Simulation summary

- YRhPtPd [Pmmm, orthorhombic]: MACE-MPA-0 (machine-learned potential) bulk modulus B0 138 GPa